compound & case & theory & remark & result \\
\hline
the aqueous cleavage of the Si-O bond of Si(OH)3-OH by water & no further explicit waters, etchant at 1 mol/L, an alternative to the lowest path found, associative path & r2SCAN-D4/SMD//B3LYP-D4 & this method missed its lab check & maximum Gibbs energy rise from the reactants or any minimum to a later transition state at 25 °C 131.9 kJ/mol \\
pristine α-Al₂O₃(0001) & ligand transfer O* + BF3 → O-BF2* + F*, which hands F to a top Al atom (originally bonded to 3 O), 1.37 nm² cell & rev-vdW-DF2//r2SCAN+rVV10 & not checked against measurements; other bonds change too & activation energy of the reverse reaction 0.85 eV \\
rhombohedral lanthanum aluminium oxide & lanthanum-site calcium adjacent to aluminum-site hafnium, charge 0, atom: O with 1 Al at 1.84 Å, 1 Hf at 2.00 Å, 1 Ca at 2.49 Å and 3 La at 2.75 to 3.07 Å, 2.0 Å from the defect & r2SCAN ΔSCF & such values missed their lab check & O 1s binding energy shift with respect to the pristine bulk 0.21 eV; initial-state contribution to the O 1s core-level shift relative to the perfect crystal 0.25 eV; final-state contribution to the O 1s core-level shift relative to the perfect crystal -0.04 eV \\
In-Ga-Zn oxide (amorphous, 5:1:6 metal atomic ratio) & In atom (bonded to 6 O; 3.70 Å from the defect) at an O vacancy (charge 0; the missing O was bonded to 1 In, 1 Ga and 2 Zn; nearest metals Ga at 1.4 Å, Zn at 1.6 Å, Zn at 1.7 Å, In at 2.7 Å and Zn at 3.3 Å) & DFT-r2SCAN & not checked against measurements; a learned potential made the glass; with the core hole its sign may differ & In 1s binding energy shift without final-state effects, relative to the In average in the defect-free film -0.05 eV; defect-induced initial-state shift in the In 1s binding energy of the same atom 0.03 eV \\